Simulation summary

At the PET-OMAD-S (machine-learned potential) level, wurtzite BeO (under +1.8% shear between [11-20] and [0001]) shows a directionally averaged lattice thermal conductivity κL at 300 K of 319.5 W/(m K), a κL perpendicular to c at 300 K of 320.0 W/(m K), a lattice thermal conductivity in the c direction at 300 K of 318.5 W/(m K) and an isotopically pure lattice thermal conductivity κ_pure at 300 K, averaged over x, y and z of 325.7 W/(m K). As measured, unstrained BeO (P63mc) has a thermal conductivity of 272 W/(m K) (300 K, 99.5% BeO) and a thermal conductivity of 2.5 W/(cm K), or 250 W/(m K) (approximate). As measured, unstrained BeO (bromellite, P63mc) has a thermal conductivity of 370 W/(m K) (in the basal plane). According to PET-MAD-S 1.6+D3(BJ) (machine-learned potential), ordered ZnS0.5Se0.5 (space group #25) has a directionally averaged lattice thermal conductivity κL at 300 K of 15.51 W/(m K) and an isotopically pure lattice thermal conductivity κ_pure at 300 K, averaged over x, y and z of 16.20 W/(m K). According to PET-OMat-S+D3(BJ) (machine-learned potential), ordered SrS0.5Se0.5 (space group #123) has a directionally averaged lattice thermal conductivity κL at 300 K of 8.989 W/(m K), a κL perpendicular to c at 300 K of 9.303 W/(m K), a lattice thermal conductivity in the c direction at 300 K of 8.360 W/(m K) and an isotopically pure lattice thermal conductivity κ_pure at 300 K, averaged over x, y and z of 9.191 W/(m K). At the PET-OMat-S (machine-learned potential) level, ordered AlP0.6As0.4 (space group #160) (-2.4% biaxial strain parallel to (0001)) shows a directionally averaged lattice thermal conductivity κL at 300 K of 42.72 W/(m K), a κL perpendicular to c at 300 K of 49.53 W/(m K) and an isotopically pure lattice thermal conductivity κ_pure at 300 K, averaged over x, y and z of 42.72 W/(m K).